{"formula": "MgRu2O6", "sg": "P42/mnm", "xc": "r2SCAN", "E(trial's own order) − E(lowest order found, collinear or not) [meV per magnetic atom]": 0.0, "non-collinear energy gain ΔE at fixed cell and atomic positions [meV per magnetic atom]": 0.0, "stabilisation energy of non-collinear magnetic order with respect to the lowest-energy collinear order [meV per magnetic atom]": 0.0, "noncoplanar energy gain ΔE vs. the lowest collinear or coplanar spin arrangement [meV per magnetic atom]": 0.0, "stabilisation of the most favourable collinear or non-collinear magnetic structure with respect to FM [meV per magnetic atom]": 224, "magnetization allowing for noncollinear spins [T]": 0.00}
{"formula": "CrPS4", "sg": "C2/m", "xc": "r2SCAN+rVV10", "E(trial's own order) − E(lowest order found, collinear or not) [meV per magnetic atom]": 0.0, "non-collinear energy gain ΔE at fixed cell and atomic positions [meV per magnetic atom]": 0.0, "stabilisation energy of non-collinear magnetic order with respect to the lowest-energy collinear order [meV per magnetic atom]": 0.0, "noncoplanar energy gain ΔE vs. the lowest collinear or coplanar spin arrangement [meV per magnetic atom]": 0.0, "stabilisation of the most favourable collinear or non-collinear magnetic structure with respect to FM [meV per magnetic atom]": 1, "magnetization allowing for noncollinear spins [T]": 0.00}
{"formula": "CoMnF6", "sg": "P-1", "xc": "r2SCAN+U", "E(trial's own order) − E(lowest order found, collinear or not) [meV per magnetic atom]": 1.9, "non-collinear energy gain ΔE at fixed cell and atomic positions [meV per magnetic atom]": 1.7, "stabilisation energy of non-collinear magnetic order with respect to the lowest-energy collinear order [meV per magnetic atom]": 1.9, "noncoplanar energy gain ΔE vs. the lowest collinear or coplanar spin arrangement [meV per magnetic atom]": 0.0, "stabilisation of the most favourable collinear or non-collinear magnetic structure with respect to FM [meV per magnetic atom]": 60}
{"formula": "MnFe6In4AlO18", "sg": "P1", "xc": "r2SCAN+U+rVV10", "E(trial's own order) − E(lowest order found, collinear or not) [meV per magnetic atom]": 0.0, "non-collinear energy gain ΔE at fixed cell and atomic positions [meV per magnetic atom]": 0.0, "stabilisation energy of non-collinear magnetic order with respect to the lowest-energy collinear order [meV per magnetic atom]": 0.0, "noncoplanar energy gain ΔE vs. the lowest collinear or coplanar spin arrangement [meV per magnetic atom]": 0.0, "stabilisation of the most favourable collinear or non-collinear magnetic structure with respect to FM [meV per magnetic atom]": 79, "magnetization allowing for noncollinear spins [T]": 0.00}
{"formula": "Na2Mn2Si2O7", "sg": "P21/c", "xc": "r2SCAN+U", "E(trial's own order) − E(lowest order found, collinear or not) [meV per magnetic atom]": 0.0, "non-collinear energy gain ΔE at fixed cell and atomic positions [meV per magnetic atom]": 0.0, "stabilisation energy of non-collinear magnetic order with respect to the lowest-energy collinear order [meV per magnetic atom]": 0.0, "noncoplanar energy gain ΔE vs. the lowest collinear or coplanar spin arrangement [meV per magnetic atom]": 0.0, "stabilisation of the most favourable collinear or non-collinear magnetic structure with respect to FM [meV per magnetic atom]": 17, "magnetization allowing for noncollinear spins [T]": 0.00}
{"formula": "Na2Mn3O4", "sg": "P-3m1", "xc": "r2SCAN+U", "E(trial's own order) − E(lowest order found, collinear or not) [meV per magnetic atom]": 5.0, "non-collinear energy gain ΔE at fixed cell and atomic positions [meV per magnetic atom]": 7.5, "angle between the nearest non-collinear spins [°]": 120, "stabilisation energy of non-collinear magnetic order with respect to the lowest-energy collinear order [meV per magnetic atom]": 5.0, "noncoplanar energy gain ΔE vs. the lowest collinear or coplanar spin arrangement [meV per magnetic atom]": 0.0, "stabilisation of the most favourable collinear or non-collinear magnetic structure with respect to FM [meV per magnetic atom]": 249}
{"formula": "Cu3FeGaRh3O9", "sg": "P3m1", "xc": "r2SCAN+U", "E(trial's own order) − E(lowest order found, collinear or not) [meV per magnetic atom]": 0.0, "non-collinear energy gain ΔE at fixed cell and atomic positions [meV per magnetic atom]": 1.3, "stabilisation energy of non-collinear magnetic order with respect to the lowest-energy collinear order [meV per magnetic atom]": 0.0, "stabilisation of the most favourable collinear or non-collinear magnetic structure with respect to FM [meV per magnetic atom]": 13}
{"formula": "CuRuO2", "sg": "P21/m", "xc": "r2SCAN+U", "E(trial's own order) − E(lowest order found, collinear or not) [meV per magnetic atom]": 0.0, "non-collinear energy gain ΔE at fixed cell and atomic positions [meV per magnetic atom]": 0.0, "stabilisation energy of non-collinear magnetic order with respect to the lowest-energy collinear order [meV per magnetic atom]": 0.0, "noncoplanar energy gain ΔE vs. the lowest collinear or coplanar spin arrangement [meV per magnetic atom]": 0.0, "stabilisation of the most favourable collinear or non-collinear magnetic structure with respect to FM [meV per magnetic atom]": 1, "magnetization allowing for noncollinear spins [T]": 0.00}
{"formula": "Mo4TcO14", "sg": "R-3m", "xc": "r2SCAN+U", "E(trial's own order) − E(lowest order found, collinear or not) [meV per magnetic atom]": 10.8, "non-collinear energy gain ΔE at fixed cell and atomic positions [meV per magnetic atom]": 0.0, "angle between the nearest non-collinear spins [°]": 120, "stabilisation energy of non-collinear magnetic order with respect to the lowest-energy collinear order [meV per magnetic atom]": 10.8, "noncoplanar energy gain ΔE vs. the lowest collinear or coplanar spin arrangement [meV per magnetic atom]": 0.0, "stabilisation of the most favourable collinear or non-collinear magnetic structure with respect to FM [meV per magnetic atom]": 141}
{"formula": "NaMn2O3", "sg": "P-31m", "xc": "r2SCAN+U", "E(trial's own order) − E(lowest order found, collinear or not) [meV per magnetic atom]": 5.7, "non-collinear energy gain ΔE at fixed cell and atomic positions [meV per magnetic atom]": 7.9, "stabilisation energy of non-collinear magnetic order with respect to the lowest-energy collinear order [meV per magnetic atom]": 5.7, "noncoplanar energy gain ΔE vs. the lowest collinear or coplanar spin arrangement [meV per magnetic atom]": 0.0}
{"formula": "Sr2Cu3O5", "sg": "Immm", "xc": "r2SCAN+U", "E(trial's own order) − E(lowest order found, collinear or not) [meV per magnetic atom]": 0.0, "non-collinear energy gain ΔE at fixed cell and atomic positions [meV per magnetic atom]": 0.0, "stabilisation energy of non-collinear magnetic order with respect to the lowest-energy collinear order [meV per magnetic atom]": 0.0, "noncoplanar energy gain ΔE vs. the lowest collinear or coplanar spin arrangement [meV per magnetic atom]": 0.0, "magnetization allowing for noncollinear spins [T]": 0.00, "net magnetisation per magnetic atom with non-collinear spins allowed [Bohr magnetons]": 0.00}
{"formula": "BiFeO3", "sg": "P213", "xc": "r2SCAN+U", "E(trial's own order) − E(lowest order found, collinear or not) [meV per magnetic atom]": 9.2, "non-collinear energy gain ΔE at fixed cell and atomic positions [meV per magnetic atom]": 13.2, "angle between the nearest non-collinear spins [°]": 120, "stabilisation energy of non-collinear magnetic order with respect to the lowest-energy collinear order [meV per magnetic atom]": 9.2, "noncoplanar energy gain ΔE vs. the lowest collinear or coplanar spin arrangement [meV per magnetic atom]": 0.0, "stabilisation of the most favourable collinear or non-collinear magnetic structure with respect to FM [meV per magnetic atom]": 143}
{"formula": "FeF3", "sg": "P4332", "xc": "r2SCAN+U", "E(trial's own order) − E(lowest order found, collinear or not) [meV per magnetic atom]": 12.0, "non-collinear energy gain ΔE at fixed cell and atomic positions [meV per magnetic atom]": 12.3, "angle between the nearest non-collinear spins [°]": 120, "stabilisation energy of non-collinear magnetic order with respect to the lowest-energy collinear order [meV per magnetic atom]": 11.2, "noncoplanar energy gain ΔE vs. the lowest collinear or coplanar spin arrangement [meV per magnetic atom]": 0.0, "stabilisation of the most favourable collinear or non-collinear magnetic structure with respect to FM [meV per magnetic atom]": 116}
{"formula": "CaIrO3-type Fe2O3", "xc": "r2SCAN+U", "E(trial's own order) − E(lowest order found, collinear or not) [meV per magnetic atom]": 0.0, "non-collinear energy gain ΔE at fixed cell and atomic positions [meV per magnetic atom]": 0.0, "stabilisation energy of non-collinear magnetic order with respect to the lowest-energy collinear order [meV per magnetic atom]": 0.0, "noncoplanar energy gain ΔE vs. the lowest collinear or coplanar spin arrangement [meV per magnetic atom]": 0.0, "stabilisation of the most favourable collinear or non-collinear magnetic structure with respect to FM [meV per magnetic atom]": 174, "magnetization allowing for noncollinear spins [T]": 0.00}
{"formula": "Ag5Fe3F14", "sg": "R-3m", "xc": "r2SCAN", "E(trial's own order) − E(lowest order found, collinear or not) [meV per magnetic atom]": 10.1, "non-collinear energy gain ΔE at fixed cell and atomic positions [meV per magnetic atom]": 11.5, "angle between the nearest non-collinear spins [°]": 120, "stabilisation energy of non-collinear magnetic order with respect to the lowest-energy collinear order [meV per magnetic atom]": 10.1, "noncoplanar energy gain ΔE vs. the lowest collinear or coplanar spin arrangement [meV per magnetic atom]": 0.0, "stabilisation of the most favourable collinear or non-collinear magnetic structure with respect to FM [meV per magnetic atom]": 85}
{"formula": "TlCu3O4", "sg": "Fm-3m", "xc": "r2SCAN+U", "E(trial's own order) − E(lowest order found, collinear or not) [meV per magnetic atom]": 0.0, "non-collinear energy gain ΔE at fixed cell and atomic positions [meV per magnetic atom]": 0.0, "stabilisation energy of non-collinear magnetic order with respect to the lowest-energy collinear order [meV per magnetic atom]": 0.0, "noncoplanar energy gain ΔE vs. the lowest collinear or coplanar spin arrangement [meV per magnetic atom]": 0.0, "stabilisation of the most favourable collinear or non-collinear magnetic structure with respect to FM [meV per magnetic atom]": 67, "magnetization allowing for noncollinear spins [T]": 0.00}